Relaxed structures from a DFT study of B on Al's site at the As core of the perfect 60° dislocation in AlAs (F-43m)

They can include metastable forms and reference structures, such as a clean host or a free molecule. Learned potentials proposed many of the starting structures, and made any amorphous part.

The defect in the dipole's cell (Al287As288B, charge +2), relaxed in r2SCAN:
576
Lattice="18.933 -19.7561 -0.9002 22.6942 19.7561 0.4501 0 0 16.0645" pbc="T T T"
As 24.819 -0.434 -0.253
As 23.016 -3.704 -0.005
Al 18.353 -2.874 -0.026
Al 25.329 -2.867 -0.001
As 20.88 -6.99 0.148
Al 23.19 -6.169 0.127
As 16.116 -3.763 0.059
As 20.66 -16.868 0.208
Al 23.023 -16.024 0.204
As 23.196 -13.559 0.233
As 25.615 -10.271 0.223
Al 20.937 -9.454 0.214
As 27.97 -6.917 0.189
Al 16.278 -6.215 0.208
Al 30.31 -5.991 0.247
As 30.357 -3.426 0.157
Al 16.136 -16.056 0.264
As 16.288 -13.6 0.32
Al 25.551 -12.759 0.251
Al 18.59 -12.75 0.26
As 18.632 -10.29 0.259
Al 27.959 -9.435 0.262
As 14.04 -7.139 0.329
As 11.343 -1.218 0.35
Al 14.082 -9.556 0.355
B 11.627 -3.314 0.37
As 11.782 -10.328 0.499
Al 32.904 -2.763 0.45
Al 9.5 -6.429 0.601
As 40.484 -0.434 0.607
Al 35.977 0.43 0.643
As 7.166 -7.052 0.717
As 9.678 -4.023 0.673
As 33.583 -0.366 0.704
As 36.524 2.851 0.78
Al 5.137 -2.853 0.854
Al 32.187 3.933 0.949
Al 34.487 7.016 0.894
As 5.65 -0.415 1.034
Al 1.219 0.454 1.047
As 32.167 6.333 1.001
Al 8.003 0.405 1.086
As 29.924 3.105 1.067
Al 29.855 10.279 1.098
As 8.817 2.77 1.153
Al 27.584 7.079 1.174
As 27.551 9.506 1.196
Al 11.324 3.49 1.313
As 11.321 6.018 1.264
As 25.329 6.189 1.3
Al 13.662 6.939 1.32
As 20.682 9.449 1.334
As 13.671 9.455 1.256
Al 16.022 10.278 1.318
Al 22.989 10.289 1.298
As 23.045 12.749 1.326
As 16.091 12.764 1.317
Al 25.348 13.603 1.276
Al 25.459 3.742 1.364
As 18.411 6.158 1.383
Al 20.724 6.988 1.366
Al 18.452 13.569 1.352
As 18.663 16.034 1.41
As 25.522 16.061 1.354
Al 21.039 16.886 1.411
As 16.253 2.847 1.469
As 23.216 2.86 1.47
Al 18.57 3.698 1.476
As 14.492 -0.511 1.665
As 21.357 -0.436 1.739
As 28.262 -0.37 1.74
Al 16.742 0.414 1.679
Al 23.624 0.424 1.717
As 12.725 -3.954 2.049
As 19.513 -3.713 2.012
Al 14.922 -2.95 2.014
Al 21.798 -2.876 1.978
Al 30.255 0.911 2.011
As 26.617 -3.653 2.05
Al 28.965 -2.765 2.099
Al 19.547 -16.031 2.226
Al 22.047 -12.735 2.244
As 22.103 -10.268 2.227
Al 24.432 -9.45 2.224
As 17.424 -7.015 2.223
As 24.398 -6.972 2.152
Al 19.707 -6.171 2.15
Al 26.727 -6.133 2.176
As 17.22 -16.901 2.263
As 19.722 -13.571 2.264
Al 15.193 -12.754 2.346
As 29.121 -10.314 2.29
Al 17.491 -9.469 2.273
As 31.483 -6.885 2.283
Al 12.874 -6.373 2.317
As 15.207 -10.315 2.372
Al 33.868 -6.135 2.42
Al 10.629 -9.58 2.532
As 34.039 -3.655 2.466
Al 36.478 -2.867 2.524
As 10.609 -7.176 2.594
As 37.036 -0.443 2.642
Al 39.408 0.423 2.627
Al 6.047 -6.238 2.738
Al 8.455 -3.149 2.678
As 6.147 -3.801 2.808
Al 32.662 0.689 2.753
Al 35.52 3.774 2.809
As 11.182 -0.913 2.871
As 33.227 3.059 2.931
As 35.593 6.201 2.886
Al 31.027 7.091 3.029
As 8.8 -0.714 3.071
As 2.299 -0.404 3.053
Al 4.661 0.468 3.082
As 5.231 2.89 3.115
Al 28.774 3.897 3.103
As 30.992 9.501 3.087
Al 7.649 3.663 3.153
As 7.777 6.143 3.171
As 28.736 6.307 3.165
Al 10.148 6.924 3.248
Al 12.509 10.342 3.245
Al 26.412 10.308 3.218
Al 24.176 7.01 3.313
As 17.196 9.454 3.334
As 24.127 9.46 3.297
Al 19.529 10.276 3.343
As 26.44 12.748 3.266
Al 21.928 13.583 3.345
As 12.653 2.794 3.377
As 26.604 2.902 3.374
Al 15.019 3.675 3.445
As 14.886 6.148 3.351
As 21.891 6.162 3.377
Al 17.225 6.981 3.38
As 19.598 12.742 3.357
As 22.139 16.044 3.411
Al 24.474 16.919 3.386
Al 13.22 0.403 3.538
As 19.769 2.863 3.506
Al 22.053 3.708 3.466
As 17.896 -0.434 3.731
Al 20.171 0.421 3.718
Al 27.045 0.491 3.703
As 24.818 -0.434 3.765
As 23.015 -3.704 4.016
Al 18.308 -2.876 3.985
Al 25.328 -2.866 4.018
Al 23.189 -6.169 4.147
As 16.046 -3.746 4.067
Al 11.615 -3.162 4.087
As 20.663 -16.868 4.228
Al 23.029 -16.026 4.232
As 25.617 -10.271 4.244
Al 20.937 -9.452 4.234
As 20.878 -6.988 4.17
As 27.971 -6.915 4.207
Al 16.261 -6.196 4.223
As 30.357 -3.425 4.175
Al 16.136 -16.055 4.285
As 16.29 -13.599 4.343
As 23.199 -13.561 4.254
Al 25.554 -12.759 4.277
Al 18.591 -12.748 4.281
As 18.632 -10.287 4.28
Al 27.96 -9.433 4.283
Al 30.311 -5.99 4.265
Al 14.063 -9.487 4.382
As 13.996 -7.046 4.365
As 11.783 -10.315 4.522
Al 32.905 -2.763 4.469
Al 9.462 -6.372 4.605
As 40.49 -0.433 4.627
As 7.146 -7.055 4.727
As 9.437 -3.96 4.688
As 33.586 -0.366 4.723
Al 35.979 0.43 4.663
As 36.525 2.851 4.799
Al 5.206 -2.85 4.864
Al 34.489 7.027 4.913
Al 32.187 3.94 4.966
As 32.169 6.341 5.018
As 5.791 -0.42 5.064
Al 8.194 0.427 5.141
Al 1.227 0.453 5.072
As 29.924 3.11 5.084
Al 29.846 10.281 5.114
As 8.864 2.811 5.164
Al 27.582 7.079 5.191
As 27.545 9.505 5.211
As 11.33 6.053 5.282
As 25.328 6.188 5.317
Al 13.673 6.96 5.342
As 13.677 9.471 5.273
As 20.687 9.454 5.35
Al 16.028 10.288 5.336
Al 22.995 10.294 5.314
As 16.095 12.771 5.334
As 23.057 12.755 5.341
Al 25.363 13.61 5.293
Al 11.362 3.537 5.353
Al 25.459 3.742 5.38
As 18.415 6.164 5.399
Al 20.728 6.993 5.382
Al 18.457 13.573 5.37
As 18.667 16.037 5.428
As 25.572 16.068 5.364
Al 21.043 16.888 5.431
As 16.256 2.866 5.483
As 23.215 2.86 5.487
Al 18.574 3.702 5.494
As 14.363 -0.489 5.602
Al 16.644 0.42 5.666
Al 23.624 0.424 5.736
As 21.357 -0.435 5.76
As 28.261 -0.368 5.757
As 19.487 -3.706 6.022
Al 21.78 -2.876 5.989
Al 30.254 0.916 6.024
As 26.614 -3.653 6.069
Al 14.894 -2.907 6.055
Al 28.963 -2.764 6.117
Al 19.55 -16.032 6.246
As 22.104 -10.269 6.246
Al 24.433 -9.452 6.245
As 17.41 -7.002 6.237
As 24.397 -6.974 6.172
Al 19.695 -6.163 6.165
Al 26.727 -6.134 6.195
As 12.675 -3.774 6.25
As 17.222 -16.9 6.281
As 19.724 -13.571 6.283
Al 22.049 -12.737 6.265
As 29.124 -10.31 6.31
Al 17.485 -9.456 6.288
As 31.485 -6.882 6.301
Al 15.187 -12.735 6.357
As 15.197 -10.29 6.381
Al 12.838 -6.222 6.37
Al 33.871 -6.133 6.438
Al 10.627 -9.53 6.539
As 34.042 -3.653 6.484
Al 36.483 -2.867 6.542
As 10.596 -7.117 6.592
Al 39.415 0.423 6.647
As 37.041 -0.442 6.66
Al 6.058 -6.217 6.762
Al 8.468 -3.087 6.776
Al 32.66 0.692 6.767
Al 35.52 3.779 6.824
As 6.162 -3.776 6.858
As 33.227 3.061 6.946
As 35.592 6.207 6.902
Al 31.031 7.105 7.045
As 9.083 -0.723 7.076
As 2.337 -0.409 7.06
Al 4.717 0.442 7.098
As 5.251 2.875 7.13
Al 28.774 3.903 7.12
As 30.996 9.517 7.102
Al 7.671 3.65 7.185
As 7.787 6.134 7.191
As 28.739 6.313 7.181
Al 26.415 10.315 7.236
Al 10.155 6.928 7.275
Al 24.176 7.012 7.33
As 24.13 9.463 7.314
Al 12.511 10.345 7.265
As 26.45 12.757 7.285
As 12.675 2.77 7.37
As 26.605 2.905 7.391
As 14.891 6.153 7.368
As 21.891 6.163 7.394
Al 17.226 6.985 7.397
As 17.2 9.458 7.351
Al 19.532 10.279 7.359
As 19.604 12.745 7.373
Al 21.934 13.584 7.36
As 22.157 16.044 7.422
Al 24.498 16.917 7.393
As 19.766 2.866 7.524
Al 15.007 3.678 7.457
Al 22.05 3.707 7.483
Al 13.171 0.326 7.564
As 17.855 -0.426 7.72
Al 20.139 0.42 7.72
Al 27.044 0.493 7.72
As 24.816 -0.432 7.783
As 23.001 -3.701 8.029
Al 18.3 -2.864 8.008
Al 25.318 -2.866 8.032
As 16.046 -3.727 8.098
As 20.672 -16.875 8.241
Al 23.04 -16.04 8.245
Al 20.932 -9.447 8.247
As 20.87 -6.982 8.183
As 27.972 -6.918 8.225
Al 16.247 -6.177 8.239
Al 23.182 -6.165 8.161
As 30.357 -3.426 8.191
Al 16.133 -16.046 8.297
As 23.206 -13.571 8.269
Al 25.562 -12.774 8.297
Al 18.587 -12.74 8.293
As 18.626 -10.28 8.293
As 25.62 -10.281 8.262
Al 27.961 -9.437 8.303
Al 30.311 -5.991 8.283
As 16.285 -13.586 8.353
Al 14.054 -9.465 8.393
As 13.979 -7.023 8.376
Al 11.629 -3.016 8.395
As 11.154 -0.632 8.405
As 11.775 -10.297 8.526
Al 32.904 -2.762 8.483
Al 9.454 -6.38 8.633
As 40.509 -0.437 8.639
As 7.14 -7.061 8.749
As 9.46 -3.989 8.743
As 33.582 -0.365 8.737
Al 35.975 0.433 8.675
As 36.525 2.853 8.813
Al 5.185 -2.844 8.901
Al 34.486 7.042 8.923
Al 32.188 3.944 8.98
As 32.169 6.345 9.032
As 5.803 -0.435 9.103
Al 8.244 0.339 9.106
Al 1.256 0.443 9.081
As 29.926 3.111 9.098
Al 29.842 10.279 9.131
As 8.869 2.759 9.183
Al 27.58 7.077 9.207
As 27.542 9.502 9.228
Al 11.358 3.493 9.338
As 11.334 6.027 9.296
As 25.325 6.186 9.333
As 13.677 9.466 9.291
Al 22.994 10.293 9.331
Al 25.361 13.608 9.311
Al 25.455 3.74 9.397
As 18.414 6.162 9.416
Al 13.667 6.952 9.357
Al 20.726 6.991 9.399
As 20.686 9.453 9.366
Al 16.027 10.285 9.352
As 16.097 12.77 9.35
As 23.056 12.752 9.359
Al 18.46 13.572 9.385
As 18.677 16.036 9.443
As 25.559 16.064 9.39
Al 21.058 16.885 9.444
As 16.251 2.86 9.496
As 23.211 2.859 9.504
Al 18.565 3.7 9.511
As 14.418 -0.503 9.649
Al 16.666 0.414 9.704
Al 23.61 0.422 9.748
As 21.338 -0.435 9.767
As 28.264 -0.367 9.772
As 19.475 -3.703 10.048
Al 21.769 -2.875 10.008
Al 30.255 0.917 10.042
As 26.615 -3.653 10.079
Al 14.902 -2.911 10.113
Al 28.964 -2.764 10.13
As 24.397 -6.973 10.181
Al 19.687 -6.16 10.18
Al 26.726 -6.133 10.208
As 17.222 -16.902 10.286
Al 19.549 -16.031 10.251
As 19.723 -13.571 10.29
Al 22.048 -12.736 10.27
As 22.103 -10.268 10.254
As 29.124 -10.327 10.327
Al 17.479 -9.45 10.303
Al 24.432 -9.45 10.254
As 17.4 -6.995 10.251
As 31.484 -6.889 10.317
Al 15.184 -12.727 10.37
As 15.189 -10.279 10.392
Al 12.853 -6.263 10.424
As 12.718 -3.841 10.431
Al 33.869 -6.137 10.452
As 34.04 -3.656 10.497
Al 10.625 -9.542 10.558
As 10.598 -7.136 10.614
Al 36.48 -2.869 10.552
Al 39.41 0.422 10.646
As 37.037 -0.444 10.668
Al 6.051 -6.223 10.782
Al 8.454 -3.107 10.799
Al 32.661 0.693 10.784
Al 35.519 3.782 10.836
As 6.146 -3.785 10.889
As 35.591 6.21 10.91
As 33.227 3.063 10.961
As 2.343 -0.411 11.088
Al 4.734 0.429 11.12
Al 28.774 3.9 11.135
Al 31.029 7.1 11.061
As 30.994 9.509 11.117
As 9.041 -0.742 11.169
As 5.249 2.865 11.151
Al 7.676 3.609 11.194
As 7.791 6.104 11.21
As 28.738 6.31 11.196
Al 10.158 6.902 11.288
Al 24.172 7.008 11.347
As 24.126 9.459 11.331
Al 12.509 10.336 11.282
Al 26.411 10.31 11.253
As 26.444 12.751 11.304
As 12.661 2.742 11.382
As 26.605 2.904 11.406
As 14.884 6.137 11.384
As 21.887 6.16 11.411
Al 17.219 6.976 11.413
As 17.196 9.451 11.367
Al 19.529 10.274 11.376
As 19.602 12.741 11.39
Al 21.933 13.582 11.378
As 22.158 16.042 11.444
Al 24.5 16.915 11.421
As 19.759 2.86 11.541
Al 14.993 3.657 11.468
Al 22.044 3.704 11.501
Al 13.137 0.295 11.563
Al 20.145 0.415 11.746
Al 27.043 0.492 11.732
As 17.866 -0.437 11.754
As 24.815 -0.433 11.792
As 23.012 -3.704 12.036
Al 18.291 -2.874 12.048
Al 25.325 -2.866 12.044
Al 23.029 -16.026 12.248
As 20.875 -6.987 12.19
As 27.971 -6.919 12.238
Al 23.185 -6.167 12.173
As 16.029 -3.735 12.166
As 30.357 -3.426 12.205
As 20.663 -16.869 12.252
Al 16.136 -16.056 12.305
As 23.199 -13.561 12.278
Al 25.556 -12.768 12.297
Al 18.59 -12.747 12.304
As 18.63 -10.287 12.299
As 25.617 -10.277 12.271
Al 20.935 -9.451 12.258
Al 27.96 -9.438 12.312
Al 16.252 -6.183 12.267
Al 30.31 -5.992 12.297
As 16.289 -13.6 12.355
Al 14.059 -9.482 12.424
As 13.99 -7.042 12.427
As 11.78 -10.316 12.54
Al 11.614 -3.043 12.509
Al 32.905 -2.763 12.498
As 11.134 -0.659 12.461
As 40.482 -0.436 12.646
Al 9.454 -6.406 12.651
Al 35.979 0.431 12.688
As 7.137 -7.076 12.765
As 9.441 -4.017 12.767
As 33.586 -0.366 12.751
As 36.524 2.852 12.825
Al 5.2 -2.85 12.936
Al 34.488 7.027 12.939
Al 32.187 3.94 12.997
As 32.168 6.34 13.048
Al 1.216 0.452 13.077
As 29.925 3.108 13.114
Al 29.84 10.266 13.146
As 5.803 -0.44 13.155
Al 8.273 0.297 13.214
As 8.858 2.73 13.223
Al 27.579 7.072 13.222
As 27.539 9.496 13.245
As 11.331 5.995 13.319
As 25.324 6.184 13.349
As 13.672 9.451 13.307
Al 22.99 10.289 13.348
Al 25.36 13.605 13.33
Al 11.341 3.447 13.352
Al 25.457 3.74 13.412
As 18.405 6.15 13.432
Al 13.66 6.933 13.371
Al 20.719 6.984 13.416
As 20.682 9.447 13.383
Al 16.021 10.276 13.368
As 23.053 12.749 13.377
As 16.091 12.763 13.365
Al 18.453 13.568 13.4
As 25.568 16.061 13.419
As 16.234 2.834 13.514
As 23.213 2.858 13.518
Al 18.553 3.686 13.528
As 18.663 16.033 13.456
Al 21.039 16.885 13.453
As 14.385 -0.533 13.69
Al 16.652 0.387 13.727
As 21.358 -0.437 13.782
As 28.261 -0.369 13.786
Al 23.623 0.423 13.763
Al 21.799 -2.876 14.018
As 19.517 -3.715 14.05
As 26.615 -3.653 14.095
Al 28.964 -2.765 14.146
Al 30.255 0.912 14.052
As 24.397 -6.973 14.196
Al 19.706 -6.172 14.194
Al 26.726 -6.133 14.222
Al 14.842 -2.936 14.183
As 17.219 -16.9 14.305
Al 19.546 -16.031 14.268
As 19.72 -13.571 14.307
Al 22.045 -12.735 14.286
As 22.101 -10.267 14.27
As 29.122 -10.323 14.339
Al 17.493 -9.47 14.315
Al 24.431 -9.45 14.267
As 17.425 -7.017 14.26
As 31.483 -6.889 14.332
Al 15.194 -12.764 14.379
As 15.213 -10.328 14.394
Al 12.842 -6.291 14.465
Al 33.867 -6.137 14.468
As 34.039 -3.656 14.514
Al 10.629 -9.58 14.572
As 10.6 -7.179 14.624
As 12.619 -3.858 14.613
Al 36.478 -2.868 14.57
As 37.036 -0.443 14.687
Al 39.409 0.423 14.668
Al 6.054 -6.241 14.797
Al 8.482 -3.172 14.841
Al 32.661 0.689 14.797
As 6.166 -3.805 14.928
Al 35.519 3.773 14.853
As 35.592 6.2 14.928
As 33.227 3.058 14.977
As 2.274 -0.406 15.085
Al 4.627 0.466 15.083
Al 31.027 7.09 15.078
As 30.992 9.499 15.134
As 5.228 2.885 15.157
Al 7.653 3.647 15.193
Al 28.774 3.896 15.152
As 7.778 6.13 15.216
As 28.735 6.304 15.213
As 9.061 -0.821 15.338
Al 10.151 6.909 15.291
As 24.127 9.459 15.348
Al 12.508 10.337 15.294
Al 26.412 10.307 15.269
As 26.445 12.747 15.323
As 12.617 2.666 15.436
As 26.604 2.902 15.422
As 14.868 6.105 15.401
As 21.889 6.161 15.426
Al 17.207 6.958 15.428
Al 24.174 7.008 15.362
As 17.187 9.437 15.383
Al 19.521 10.266 15.391
As 19.592 12.734 15.405
Al 21.922 13.578 15.391
Al 24.463 16.915 15.421
Al 14.978 3.617 15.493
Al 22.05 3.706 15.514
As 22.131 16.039 15.454
As 19.766 2.861 15.554
Al 13.246 0.262 15.685
As 17.896 -0.442 15.759
Al 20.168 0.419 15.756
Al 27.046 0.491 15.751
